Q: What does rev-vdW-DF2 give for the loss of one O atom from adsorbed CO2 to the Ru(0001) surface, leaving CO* and O*, at an oxygen precoverage of 9.8 atoms per nm² (simulation cell of 1.02 nm² in the surface plane) (remark: this method missed its lab check on clean surfaces' barriers)?
A: The activation energy from the adsorbed reactant is 0.80 eV, the reverse barrier referenced to the products adsorbed separately is 1.27 eV and the transition-state energy referenced to the vapour-phase reactant is 0.60 eV.

Task: estimate the rev-vdW-DF2 result for the reaction CCHCHCC* → CHCHC* + C2* on Mo(321) (remark: this method missed its lab check).
Answer: activation energy from the adsorbed reactant 1.08 eV